{"formula": "pristine p(2×2)-reconstructed Ge(100) with buckled dimers", "case": "C atom (bonded to O and 2 C, and to Ge of the surface) of intact adsorbed acetylacetone (enol), coverage 0.78 per nm²", "xc": "r²SCAN ΔSCF on r²SCAN+rVV10 geometries", "remark": "not checked against measurements", "C 1s core-level shift relative to C bonded to O and 2 C in gas-phase Hacac (heavy-atom neighbors at 1.31, 1.38 and 1.49 Å) [eV]": -2.58, "initial-state part of the C 1s shift (relative to C bonded to O and 2 C in gaseous Hacac, 1.31, 1.38 and 1.49 Å from its heavy neighbours) [eV]": -0.12, "final-state (screening) part of the C 1s shift (relative to C bonded to O and 2 C in gaseous Hacac, 1.31, 1.38 and 1.49 Å from its heavy neighbours) [eV]": -2.46}
{"formula": "diffusion of the N vacancy along the (10-13) twin boundary in WC-type TaN", "xc": "RPBE", "remark": "not checked against measurements", "[1-210] migration barrier [eV]": 1.82, "[30-3-2] migration barrier [eV]": 4.02, "migration barrier along the easiest direction, referenced to bulk [eV]": -1.95, "migration barrier in the easiest direction minus the bulk's, plus the segregation energy [eV]": -4.33}
{"formula": "ordered Hf0.5Zr0.5O2", "sg": "Pc", "case": "F at the O position next to a H interstitial defect, polar orthorhombic phase, Hf and Zr in alternate (001) planes, charge +1, spin 1/2, on the O site with 1 Hf and 2 Zr at a mean 2.11 Å, about C1 symmetry, nucleus: Zr with 7 O at 2.07 to 2.21 Å, 3.34 Å from the atom with the most spin", "xc": "PBEsol on HSE06 geometries", "remark": "not checked against measurements; this charge is never the stable one", "⁹¹Zr quadrupole coupling constant CQ [MHz]": 16.3}
{"formula": "Cl adatom on the Al-terminated (110) surface of γ-TiAl", "xc": "RPBE//rev-vdW-DF2", "remark": "the same calculation in rev-vdW-DF2 missed its lab check on binding energies", "adsorption Gibbs free energy ΔG_ads(T, p) at T = 200 °C and p = 10 Pa, harmonic approximation [eV]": -2.27, "adsorption Gibbs free energy ΔG_ads(T, p) at T = 300 °C and p = 10 Pa, harmonic approximation [eV]": -2.07, "adsorption Gibbs free energy ΔG_ads(T, p) at T = 400 °C and p = 10 Pa, harmonic approximation [eV]": -1.87}
{"formula": "clean monoclinic HfO2(-111) surface", "case": "C atom (bonded to 3 H and C) of intact adsorbed EtOH, coverage 0.76 per nm²", "xc": "HSE06 ΔSCF on r²SCAN+rVV10 geometries", "remark": "not checked against measurements", "core-level C 1s binding-energy shift (relative to C bonded to 3 H and C in gaseous EtOH) [eV]": -0.25}
{"formula": "p(2×2)-reconstructed Si(100) slab (initially adsorbate-free, tilted dimers) with HCl added at an areal density of 5.1 nm⁻²", "case": "recoil ejection of SiHCl from the surface, kick along the outward normal to the group SiHCl as a whole, which has 2 Si-Si bonds to the surface and whose Si lies 1.93 Å below the highest atom, 1.18 nm² cell at 0 K, one trajectory after a recoil of 6.046 eV", "xc": "r²SCAN molecular dynamics", "restoring force on SiHCl at 291.97 fs [eV/Å]": 0.10}
{"formula": "reaction Ru(tmm)* → Ru* + tmm* on Ru(10-11)", "case": "tmm: trimethylenemethane", "xc": "harmonic transition-state theory on optB88-vdW//rev-vdW-DF2", "remark": "the same calculation in rev-vdW-DF2 missed its lab check on barriers; an earlier saddle may be higher", "200 °C forward rate constant, log10(k/s⁻¹)": 10.2, "300 °C forward rate constant, log10(k/s⁻¹)": 10.7, "400 °C forward rate constant, log10(k/s⁻¹)": 11.0, "log10 of the reverse reaction rate per site in s⁻¹ at unit coverages and 300 °C": 9.6}
{"formula": "substitutional Cu at the Al site 2.1 Å below the Al/Ru-terminated RuAl(110) surface", "xc": "rev-vdW-DF2", "height h of Cu above the top atoms of the bare surface [angstrom]": -2.11, "Cu displacement from the ideal lattice site [angstrom]": 0.01, "nearest Cu–Ru separation [angstrom]": 2.56, "nearest Cu–Al separation [angstrom]": 2.96, "atoms-in-molecules (AIM) charge of copper [e]": 0.05, "maximum displacement of the host atoms [angstrom]": 0.06}
{"formula": "the gas-phase ion-pair formation e⁻ + c-C4H2F4 → C4H2F3⁺ (SMILES F[C]1C=CC1(F)F) + F⁻ + e⁻", "case": "parent molecule: 3,3,4,4-tetrafluorocyclobutene", "xc": "CCSD(T)//ωB97X-D3(BJ)", "remark": "not checked against measurements", "thermochemical onset at 0 K [eV]": 9.50}
{"formula": "Mo(110), with half a layer of O in threefold hollows (2×1)", "case": "surface Mo atom (bonded to H, O and 10 Mo, and to Br of the adsorbate; 1.1 Å below the adsorbate-free surface's top heavy atom) beside reacted HBr (split into Br (on Mo) and H (on Mo)), coverage 0.89 per nm²", "xc": "RPBE ΔSCF on r²SCAN+rVV10 geometries", "remark": "other products may be lower", "Mo 3d5/2 binding energy (referenced to the Fermi level, calibrated to one measured line) [eV]": 228.20, "binding energy offset of the molybdenum 3d5/2 photoemission peak from the substrate's own peak [eV]": 0.31}
{"formula": "Cu substituting for one Si atom in the outermost atomic layer of Si-terminated IrSi(011)", "case": "axes b < a < c", "xc": "RPBE on rescaled rev-vdW-DF2 geometries", "remark": "the same calculation in rev-vdW-DF2 missed its lab check on pure metals", "formation energy of substitutional Cu on the Si site (referenced to the elemental solids) [eV]": 1.78, "segregation energy ΔE_seg referenced to a like site 4.5 Å beneath the surface (negative values favour this site) [eV]": -0.78}
{"formula": "H_i defect in amorphous Ga-Zn oxide, cation ratio Ga:Zn = 1:5", "case": "mean over sites", "xc": "DD-PBE0", "remark": "a learned potential made the glass; not checked against measurements; some of its traps are shallow in r2SCAN, and may ionise in a larger cell", "ΔE(hydride → OH beside 2 trapped e⁻, q = -1) [eV]": 0.00}